DFT results

Formula  Symmetry  Case  Functional  Remark  Result
fluorinated anatase TiO2(101) surface bearing 10.3 F per nm²  -  ligand transfer F* + AlCl(CH3)2 → CH3* + AlFCl(CH3), which hands CH3 to a top Ti atom (originally bonded to 4 O and 2 F), 1.16 nm² surface cell  r2SCAN+rVV10  this method missed its lab check on barriers; a higher saddle may lie on the way; a more strongly bound state lies off this path; the path was followed in a higher electronic state  max_(i<j) (Ej − Ei) along the reaction path, including desorption 0.82 eV
regular As-As bond near the Al2O3/As-terminated In0.5Ga0.5As(001) interface  -  1.2 Å into the In0.5Ga0.5As from interface 1, the upper As-terminated (001) face of In0.5Ga0.5As against Al2O3, total charge 0, reaction: among the atoms of As-As + HCl, a step that breaks As-As and As-H and forms As-As and As-H  HSE  one path at one site in one model; not checked against measurements  formation energy of the initial state from the neutral site and gas-phase HCl -0.63 eV; formation energy of the final state from the neutral site and gas-phase HCl -1.39 eV
amorphous InGaZnO_x (In/Ga/Zn molar ratio 2/3/1)  -  O atom (bonded to 3 In and 1 Ga; 3.65 Å from the defect) at interstitial H (charge -1; as a hydroxyl; nearest metals Ga at 2.3 Å, Ga at 2.3 Å, Ga at 2.7 Å, In at 2.8 Å and In at 2.9 Å)  r²SCAN  not checked against measurements; a learned potential made the glass; metals trap two of the electrons, and in HSE06 such forms are almost never as stable as charge +1; without the cell's charged background, about 0.2 eV higher per unit of positive charge; with the core hole its sign may differ  initial-state chemical shift of the O 1s binding energy from its mean in the defect-free film 0.14 eV; defect-induced initial-state shift in the O 1s binding energy of the same atom -0.13 eV
elementary step HCHO* → HCO* + H* on the N-terminated (10-11) surface of ε-phase TaN  -  -  r2SCAN+rVV10//rev-vdW-DF2  not checked against measurements  reaction energy relative to isolated adsorbed species, without coadsorbate interactions -0.78 eV
zinc-blende AlAs  F-43m  vacancy of Al next to interstitial H, in its lowest form at each charge  DD-r2SCAN  not checked against measurements  V_rel (q = -1, EF = VBM) -2.6 Å³; relaxation volume for q = -1, EF at the CBM 0.4 Å³; minimum dE_f/dε over defect orientations for biaxial tensile strain in the (001) plane, q = -1, EF at the VBM -9 meV/%; biaxial strain coefficient of the defect formation energy ((001) plane, tensile positive), highest value over all orientations, charge state -1, Fermi energy at the valence-band edge 24 meV/%; dE_f/dε for uniaxial stress ∥ [110] (ε > 0 in tension, q = -1, EF = E_VBM, min. over orientations) -22 meV/%; formation energy change per unit tensile strain under [110] uniaxial stress, highest value over orientations, q = -1, EF at the valence band maximum 25 meV/%
hydroxylated hexagonal La2O3(0001) surface with 10.0 OH/nm²  -  reaction O-H* + ZrCp(NMe2)3 → O-Zr(C5H5)(NMe2)2* + HNMe2 (first ligand exchange), 1.20 nm² surface cell  r2SCAN+rVV10  this method missed its lab check on barriers; the path ends above the lowest product, and the step's own rise may be far lower  ΔE‡_overall, largest rise from any state to a subsequent one, desorption step included 0.54 eV
borophosphosilicate glass with three B and two P to 14 Si (modelled as Si28B6P4O75)  -  reaction Si-O + HBr → Si-Br + H-O of one molecule with one Si-O bond, at one 1.62 Å bond picked as typical, with the attacked Si bonded to 4 O, and the leaving O to 2 Si at an angle of 142° to the bond  PBE0-D3(BJ) on r2SCAN+rVV10 geometries  barely checked against measurements; the glass is a bond-switching model; probably about 0.2 eV too low, to judge by coupled cluster on molecules; the attacked bond doesn't fully break  transition-state energy relative to the gas-phase molecule and pristine glass 1.67 eV; transition-state energy above the molecule's lowest state beside the bond 2.20 eV
amorphous Si2N2O with 1.7 NH2, 3.4 OH and 3.4 NH per nm²  -  etch step (*O)SiF3 + HF(g) → *OH + SiF4(g) (HF breaking the last Si-O back bond, with a neighbouring group of the surface as the proton's relay; once the site has reacted with 2 HF; the site also has a dative bond to *NH2), at the Si that starts bonded to F at 1.64, F at 1.64, F at 1.67, N at 1.74 and O at 1.77 Å, whose 1.77 Å bond breaks, 1.18 nm² cell  HSE06-D3(BJ)//r2SCAN+rVV10  not checked against measurements; a better way to the gas may need less; its edge-sharing tetrahedra may be unusually reactive; one patch of a glass that a learned potential made; one site of one small amorphous model; other bonds change too; the reference surface relaxed to a lower form; the surface is metastable, as it has a lower form  desorption energy of the gas-phase product 0.28 eV
β-Ga2O3  No. 12  Hf_Ga-Vac_Ga associate, 4-fold O-coordinated Ga site (mean distance 1.84 Å) and 4-fold O-coordinated Ga site (mean distance 1.84 Å), total magnetic moment 2 μB for q = 0 and 1 μB for q = -1  HSE  it has rearranged away from the named sites; one charge is never the lowest (negative U); such values missed their lab check  E_rel (q = 0, from the q = -1 geometry) 1.27 eV; S (q = 0, from the q = -1 geometry) 33; effective phonon energy at charge 0, 0/-1 configuration coordinate 33 meV; E_rel (q = -1, from the q = 0 geometry) 1.27 eV; S (q = -1, from the q = 0 geometry) 31; effective phonon energy at charge -1, 0/-1 configuration coordinate 36 meV
Si dangling bond (Si₂Ge back-bonds) near the interface of SiO2 with Si0.75Ge0.25(110) strained to the Si lattice  -  0.8 Å into the Si0.75Ge0.25 from interface 2, total charge +1, reaction: Si-H + H on an anion → bare Si + H2  r2SCAN + harmonic transition-state theory  one path at one site in one model; the H2 is bound to the site; the reactants have a lower arrangement; only H's modes are counted; no tunnelling; the same calculation in HSE06 missed its lab check  factor by which the forward reaction is faster with hydrogen than with deuterium at 125 °C 3.4; factor by which the forward reaction is faster with hydrogen than with deuterium at 400 °C 2.2
Cu  No. 225  solute element Bi at the (100)-oriented free surface, surface: vicinal (9 -1 1) (no reconstruction), step-edge direction: [011], terrace width: 11.4 Å, coverage: 1 Bi per 7.6 Å of step, reference: Bi substituted for top-layer Cu at mid-terrace  r2SCAN+rVV10 on rescaled PBEsol geometries  not checked against measurements  relative energy of the solute on a step-edge Cu lattice site -0.19 eV; site energy as a step-attached adatom (extra Cu atom referenced to the bulk) -0.08 eV; terrace adatom site energy E_site (bulk reference for the extra host Cu atom) 0.23 eV
amorphous In-Ga-Zn oxide (In:Ga:Zn = 2:1:3)  -  O atom (bonded to 2 In, 1 Ga and 1 Zn; 3.07 Å from the defect) at an O vacancy holding one H (charge +1; as H on metal; the missing O was bonded to 2 In and 2 Zn; nearest metals Zn at 2.0 Å, In at 2.3 Å, In at 2.3 Å, Zn at 3.0 Å and Zn at 3.1 Å)  HSE06 on r2SCAN geometries  such values missed their lab check; a learned potential made the glass  ¹⁷O quadrupole coupling constant (C_Q) -2.94 MHz
surface-fluorinated monoclinic ZrO2(-111) (F coverage: 18.0 atoms/nm²)  -  reaction Zr* + 4 F* + THF(g) → Zr vacancy + ZrF4(THF)(g) at a top Zr atom (originally bonded to 6 F; already out on the surface, 6.4 Å from its lattice site), after surface restructuring, in a cell of 1.33 nm²  RPBE//r2SCAN+rVV10  not checked against measurements; the surface has many rebuilt forms, and lower ones may exist; the surface is metastable, as it has a lower form  net reaction energy per atom removed 0.42 eV
amorphous InGaZnO_x (In/Ga/Zn molar ratio 1/3/6)  -  Zn atom (bonded to 5 O; 3.64 Å from the defect) at an O vacancy holding one H (charge -1; as H on metal; the missing O was bonded to 4 Zn; nearest metals Zn at 1.6 Å, Zn at 1.8 Å, Zn at 1.8 Å, Zn at 2.3 Å and Zn at 3.1 Å)  HSE06 on r2SCAN geometries  such values missed their lab check; a learned potential made the glass; metals trap two of the electrons, and in HSE06 such forms are almost never as stable as charge +1  nuclear quadrupole coupling constant C_Q of ⁶⁷Zn -18.6 MHz
clean Ta(110)  -  ordered monolayer of the carboxylic acid C12H24O3 (R-COOH → RCOO* + ½ H2, R = 11-hydroxyundecyl), molecules packed at 4.35 per nm², 1 to a cell  rev-vdW-DF2  this kind of calculation missed its lab check; such tilts were far too large; a carboxylate has bent over, and binds through its carbon too  chain tilt with respect to the substrate normal 38 degrees
reaction CH3OH* → CH3* + OH* on Ru(0001) precovered with 1.9 (Cp) per nm²  -  surface cell area 1.59 nm²  rev-vdW-DF2  this method missed its lab check on clean surfaces' barriers  activation barrier relative to the adsorbed reactant 1.62 eV; reverse activation energy relative to the separately adsorbed products 2.52 eV; transition-state energy referenced to the vapor-phase reactant 1.03 eV
β-Si3N4  No. 176  P_Si-P_Si associate, total spin moment of 1 μB in the +1 charge state and 0 μB in the 0 charge state, with a metastable structure in the +1 charge state  HISS  it has rearranged away from the named sites; one charge is never the lowest (negative U); from an extrapolated curve; such barriers missed their lab check, and real ones can be far lower  classical electron-capture energy barrier from the crossing of the configuration-coordinate curves, initial charge +1 1.16 eV; height of the crossing point above the initial-state minimum in the configuration coordinate diagram, hole capture at q = 0 0.21 eV
oxygen interstitial defect in amorphous In-Ga-Zn oxide of metal composition In:Ga:Zn = 1:1:4  -  site stable as a peroxide at charge 0, O coordinated by Zn (2.00 Å) and In (2.20 Å), its partner O by Zn (1.97 Å) and Zn (1.99 Å), with EF at the CBM and the chemical potential taken from ½O2  DD-PBE0  a learned potential made the glass; not checked against measurements, and a related check on crystals missed; one site in one model  defect formation energy E^f[X^q] for q = 0 0.62 eV
Ta5N6  No. 193  F bound to the N vacancy  PBEsol on rescaled r2SCAN geometries  not checked against measurements; the real crystal is probably full of vacancies, unlike this ideal one  log10 of the vacancy concentration per host atom required to trap 50% of the F at 100 °C -41.5; log10 of the vacancy concentration per host atom required to trap 50% of the F at 400 °C -23.3; log10 of the vacancy concentration per host atom required to trap 50% of the F at 800 °C -14.8
monoclinic HfO2  No. 14  La_Hf-Cu_i associate, charge +1, spin 1/2, about C1 symmetry, nucleus: O with 1 Cu at 1.91 Å and 3 Hf at 2.13 to 2.20 Å, 1.91 Å from the atom with the most spin  HSE  -  ¹⁷O Fermi contact term -33.7 MHz; anisotropic ¹⁷O hyperfine coupling constant b (A∥ = a + 2b) -17.4 MHz; ¹⁷O NQCC -3.16 MHz; EFG asymmetry (Vxx − Vyy)/Vzz 0.57; N↑ − N↓ in the atom's Voronoi cell 0.094 electrons; l = 0 projected spin population in the atom's PAW sphere 0.004 electrons
Ti2N  No. 136  Cd impurity, element-rich limits at μi = μi(pure element) or where a vacancy formation energy reaches zero, other compounds neglected  optB86b-vdW on r2SCAN geometries  not checked against measurements  Ti-rich equilibrium activation enthalpy of interstitial diffusion, with its most stable site as the zero of energy 2.18 eV; N-rich equilibrium activation enthalpy of interstitial diffusion, with its most stable site as the zero of energy 4.36 eV
Tb-doped polar orthorhombic Hf0.5Zr0.5O2 (Pca2₁) with Tb on 18.8% of cation sites and charge-compensating vacancies on 4.69% of O sites  -  zero pressure, one Hf13Zr13Tb6O61 SQS  r2SCAN+rVV10  not checked against measurements; the polar phase is strongly distorted; a more distorted form of the stress-free polar phase is lower  average high-frequency dielectric constant ε∞ 4.69
protolytic elimination of HCl from InHCl2 + H2 to form InH2Cl in the gas phase  -  -  ωB97M-V//ωB97X-D3(BJ)  -  298 K reaction enthalpy 93.4 kJ mol⁻¹; reaction Gibbs energy ΔrG at 100 °C and 1 bar 85.7 kJ mol⁻¹; reaction Gibbs energy ΔrG at 200 °C and 1 bar 83.8 kJ mol⁻¹; reaction Gibbs energy ΔrG at 300 °C and 1 bar 82.0 kJ mol⁻¹; reaction Gibbs energy ΔrG at 400 °C and 1 bar 80.3 kJ mol⁻¹
rutile SnO2  -  Zn_Sn, charge -1, spin 1/2, about Cs symmetry, nucleus: Sn with 6 O at 2.06 to 2.07 Å, 3.72 Å from the atom with the most spin  HSE  the isotropic part lacks core polarization  isotropic ¹¹⁹Sn hyperfine coupling constant A_iso 8.45 MHz; anisotropic ¹¹⁹Sn hyperfine coupling constant b (A∥ = a + 2b) -0.46 MHz